Simulation summary

With vdW-DF-cx, we obtain for LaCuO3 [R-3c] a density of states within about 0.4 eV of the Fermi energy of 0.264 states/eV per atom. Calculations on CoFe11Ni4 [C2/m, #12] with HSEsol yield a density of states within about 0.4 eV of the Fermi energy of 0.311 states/eV per atom, a near-E_F spin polarization of -31.94 % and a largest on-site spin moment of 3.128 μ_B. Calculations on a neutral Pd-site vacancy (V_Pd) (site 1 of 3) in CuPd5Sn2 [Pbam, #55] (cell size N_atoms = 32) with DFT-LDA yield a density of states within about 0.4 eV of the Fermi energy of 0.379 states/eV per atom. Calculations on trisodium nitride (Na3N) [Pm-3m, #221] with r²SCAN+D3(BJ) yield a density of states within about 0.4 eV of the Fermi energy of 0.646 states/eV per atom.